Simulation summary

Task: estimate the r2SCAN+U result for KNa2CrF6 (P21/c, monoclinic).
Answer: other spins edge below the valence band top 2.30 eV and other spins edge above the conduction band bottom 0.83 eV

Q: What does r2SCAN+U give for BaMn2O(PO4)2 (C2, monoclinic)?
A: The other spins edge below the valence band top is 0.87 eV and the other spins edge above the conduction band bottom is 1.66 eV.

Q: What does r2SCAN give for Y6AmO12 (R-3, rhombohedral)?
A: The other spins edge below the valence band top is 0.21 eV and the other spins edge above the conduction band bottom is 1.55 eV.

Task: estimate the r2SCAN+rVV10 result for C6H18Cl4CoN2 (P-1).
Answer: other spins edge below the valence band top 0.84 eV and other spins edge above the conduction band bottom 2.18 eV

Q: What does r2SCAN+U give for RbNa2UBr6 (R3)?
A: The other spins edge below the valence band top is 2.38 eV and the other spins edge above the conduction band bottom is 0.20 eV.

Q: What does r2SCAN+rVV10 give for Sr3EuCl8 (I4/mmm, tetragonal)?
A: The other spins edge below the valence band top is 4.07 eV and the other spins edge above the conduction band bottom is 0.20 eV.

Q: What does r2SCAN+rVV10 give for Tl3La2CeTe6 (C2/m, monoclinic)?
A: The other spins edge below the valence band top is 0.01 eV and the other spins edge above the conduction band bottom is 0.23 eV.

Task: estimate the r2SCAN+U+rVV10 result for K6FeCl8 (Immm, orthorhombic).
Answer: other spins edge below the valence band top 0.86 eV and other spins edge above the conduction band bottom 0.60 eV

Task: estimate the r2SCAN+U result for MgMn2O(PO4)2 (Pnma, orthorhombic).
Answer: other spins edge below the valence band top 1.14 eV and other spins edge above the conduction band bottom 2.26 eV

Task: estimate the r2SCAN+U result for CaMnTi(PO4)3 (Cc, monoclinic).
Answer: other spins edge below the valence band top 0.93 eV and other spins edge above the conduction band bottom 1.01 eV

Q: What does r2SCAN give for EuBiW2O9 (Pnma, orthorhombic)?
A: The other spins edge below the valence band top is 0.01 eV and the other spins edge above the conduction band bottom is 3.02 eV.

Task: estimate the r2SCAN+U result for NaTl2PuI6 (R3).
Answer: other spins edge below the valence band top 0.20 eV and other spins edge above the conduction band bottom 1.74 eV

Task: estimate the r2SCAN+U result for Pb2CeCrO6 (P21/c, monoclinic).
Answer: other spins edge below the valence band top 0.29 eV and other spins edge above the conduction band bottom 1.32 eV

Task: estimate the r2SCAN result for NaVP2S6 (Fdd2, orthorhombic).
Answer: other spins edge below the valence band top 0.81 eV and other spins edge above the conduction band bottom 0.99 eV

Task: estimate the r2SCAN+U result for CaMgVF6 (P-31c, trigonal).
Answer: other spins edge below the valence band top 5.09 eV and other spins edge above the conduction band bottom 0.26 eV

Task: estimate the r2SCAN+rVV10 result for C18H18CoN4O6 (P-1, triclinic).
Answer: other spins edge below the valence band top 0.34 eV and other spins edge above the conduction band bottom 0.15 eV

Task: estimate the r2SCAN+U result for KNaFeSi4O10 (P-1).
Answer: other spins edge below the valence band top 1.21 eV and other spins edge above the conduction band bottom 0.03 eV

Q: What does r2SCAN+U+rVV10 give for W2O2Te3Se4Cl8 (Cc, monoclinic)?
A: The other spins edge below the valence band top is 0.09 eV and the other spins edge above the conduction band bottom is 0.22 eV.

Q: What does r2SCAN+rVV10 give for Rb4LaNp3Se8 (R-3m, rhombohedral)?
A: The other spins edge below the valence band top is 1.55 eV and the other spins edge above the conduction band bottom is 0.35 eV.

Q: What does r2SCAN+U give for Cs3NpBr6 (P21/c, monoclinic)?
A: The other spins edge below the valence band top is 1.59 eV and the other spins edge above the conduction band bottom is 0.73 eV.

Q: What does r2SCAN+U give for CaCdMnF6 (P42nm, tetragonal)?
A: The other spins edge below the valence band top is 2.54 eV and the other spins edge above the conduction band bottom is 0.27 eV.

Q: What does r2SCAN+U give for K2CoCr4O14·2H2O (P-1, triclinic)?
A: The other spins edge below the valence band top is 0.33 eV and the other spins edge above the conduction band bottom is 0.01 eV.

Task: estimate the r2SCAN+U result for LiGdUF8 (I-4, tetragonal).
Answer: other spins edge below the valence band top 2.97 eV and other spins edge above the conduction band bottom 1.08 eV

Task: estimate the r2SCAN+U+rVV10 result for MoSe2Cl12 (Fdd2).
Answer: other spins edge below the valence band top 0.72 eV and other spins edge above the conduction band bottom 1.07 eV